Computed values

rev-vdW-DF2 run on I adatom on the Ru(0001) surface with an initial CH2CHCH2 areal density of 2.9 nm⁻², 1.02 nm² cell finished: shortest I-Ru distance (adsorbate I, surface Ru) = 2.76 Å